First-principles data

compound & case & method & remark & result \\
\hline
amorphous InGaZnO4 & O atom (bonded to 2 In and 1 Ga; 3.94 Å from the defect) at an O vacancy holding one H (charge -1; as H on metal; the missing O was bonded to 3 In and 1 Zn; nearest metals In at 1.7 Å, Zn at 1.7 Å, In at 2.1 Å, In at 2.5 Å and Ga at 3.6 Å) & LAK on r2SCAN geometries & such values missed their lab check; a learned potential made the glass; it may ionize in a larger cell; metals trap two of the electrons, and in HSE06 such forms are almost never as stable as charge +1 & NQCC C_Q for ¹⁷O 4.93 MHz \\
amorphous In-Zn oxide (In:Zn = 2:1) & O atom (bonded to 2 In and 2 Zn; 3.80 Å from the defect) at interstitial H (charge -1; as a hydroxyl; nearest metals Zn at 2.1 Å, Zn at 2.4 Å, In at 2.7 Å, In at 2.8 Å and In at 2.9 Å) & LAK on r2SCAN geometries & such values missed their lab check; a learned potential made the glass; it may ionize in a larger cell; metals trap two of the electrons, and in HSE06 such forms are almost never as stable as charge +1 & NQCC C_Q for ¹⁷O 2.10 MHz \\
In-Zn-O in the amorphous phase (In:Zn at. ratio 1:2) & O atom (bonded to 1 In and 3 Zn; 2.86 Å from the defect) at an O vacancy holding two H (charge +2; as one H on metal and a hydroxyl; the missing O was bonded to 2 In and 1 Zn; nearest metals Zn at 1.9 Å, In at 2.0 Å, In at 2.0 Å, In at 3.2 Å and Zn at 3.9 Å) & HSE06 on r2SCAN geometries & such values missed their lab check; a learned potential made the glass; the sign means little, as η is near 1 & NQCC C_Q for ¹⁷O 2.15 MHz \\
amorphous InGaZnO_x (In/Ga/Zn molar ratio 1/4/1) & O atom (bonded to 1 In, 1 Ga and 2 Zn at 1.82 to 2.24 Å), undefected host, quenched structure no. 6 & r2SCAN with semicore states & such values missed their lab check; a learned potential made the glass & NQCC C_Q for ¹⁷O -2.03 MHz \\
Ga-Zn-O in the amorphous phase (Ga:Zn at. ratio 2:1) & O atom (bonded to 3 Ga and 1 Zn; to 2 Ga and 1 Zn without the defect; 3.12 Å from the defect) at an O vacancy (charge +2; the missing O was bonded to 2 Ga and 1 Zn; nearest metals Ga at 1.9 Å, Ga at 2.0 Å, Zn at 2.0 Å, Zn at 3.2 Å and Ga at 3.3 Å) & HSE06 on r2SCAN geometries & such values missed their lab check; a learned potential made the glass; includes a lasting rearrangement of the glass & NQCC C_Q for ¹⁷O -2.45 MHz \\
amorphous InGaZnO_x (In/Ga/Zn molar ratio 1/2/1) & O atom (neighbours Ga at 1.80 Å (which has 4 O), Zn at 1.96 Å (3 O), Ga at 2.07 Å (6 O); 2.69 Å from the defect) at an O vacancy holding two H (charge 0; as two H on metals; the missing O was bonded to 2 Ga and 1 Zn; nearest metals Ga at 1.7 Å, Zn at 2.6 Å, Ga at 2.6 Å, Ga at 3.1 Å and Ga at 3.1 Å) & LAK on r2SCAN geometries & such values missed their lab check; a learned potential made the glass; includes a lasting rearrangement of the glass & NQCC C_Q for ¹⁷O 5.11 MHz; electric field gradient asymmetry parameter 0.56 \\
amorphous InGaZnO_x (In/Ga/Zn molar ratio 2/1/3) & O atom (bonded to 1 In, 1 Ga and 2 Zn; 2.36 Å from the defect) at an O vacancy holding two H (charge +2; as one H on metal and a hydroxyl; the missing O was bonded to 3 In and 1 Zn; nearest metals In at 2.1 Å, In at 2.1 Å, Zn at 2.5 Å, In at 2.6 Å and Zn at 3.2 Å) & DFT-r2SCAN & such values missed their lab check; a learned potential made the glass & NQCC C_Q for ¹⁷O 2.32 MHz; electric field gradient asymmetry parameter 0.59 \\
In-Ga-O in the amorphous phase (In:Ga at. ratio 3:1) & O atom (bonded to 4 In; 3.94 Å from the defect) at interstitial H (charge -1; as H on metal; nearest metals In at 1.7 Å, In at 2.0 Å, In at 3.0 Å, In at 3.3 Å and In at 3.4 Å) & LAK on r2SCAN geometries & such values missed their lab check; a learned potential made the glass; usually not the lowest form at this charge & NQCC C_Q for ¹⁷O 2.20 MHz \\
In-Zn-O in the amorphous phase (In:Zn at. ratio 1:3) & O atom (bonded to 4 Zn; 3.01 Å from the defect) at interstitial H (charge -1; as H on metal; nearest metals Zn at 1.6 Å, Zn at 1.9 Å, In at 2.2 Å, Zn at 3.0 Å and Zn at 3.1 Å) & DFT-r2SCAN & such values missed their lab check; a learned potential made the glass; usually not the lowest form at this charge & NQCC C_Q for ¹⁷O -1.87 MHz; electric field gradient asymmetry parameter 0.56 \\
In-Zn-O in the amorphous phase (In:Zn at. ratio 1:5) & O atom (bonded to 1 In and 2 Zn; to 1 In and 3 Zn without the defect; 2.85 Å from the defect) at an O vacancy holding one H (charge -1; as H on metal; the missing O was bonded to 1 In and 3 Zn; nearest metals Zn at 1.6 Å, Zn at 1.9 Å, In at 2.1 Å, Zn at 2.5 Å and Zn at 3.1 Å) & DFT-r2SCAN & such values missed their lab check; a learned potential made the glass; it may ionize in a larger cell; metals trap two of the electrons, and in HSE06 such forms are almost never as stable as charge +1 & NQCC C_Q for ¹⁷O 4.38 MHz; electric field gradient asymmetry parameter 0.41 \\
amorphous In-Zn oxide (In:Zn = 5:1) & O atom (bonded to 3 In; 3.71 Å from the defect) at an O vacancy holding one H (charge -1; as H on metal; the missing O was bonded to 3 In; nearest metals In at 1.7 Å, In at 1.9 Å, In at 2.3 Å, Zn at 3.0 Å and In at 3.8 Å) & HSE06 on r2SCAN geometries & such values missed their lab check; a learned potential made the glass; it may ionize in a larger cell; metals trap two of the electrons, and in HSE06 such forms are almost never as stable as charge +1 & NQCC C_Q for ¹⁷O 5.34 MHz \\
am-Ga$_2$O$_3$ & O atom (bonded to 3 Ga at 1.81 to 2.09 Å), undefected host, quenched structure no. 8 & LAK on r2SCAN geometries & such values missed their lab check; a learned potential made the glass & NQCC C_Q for ¹⁷O -5.21 MHz \\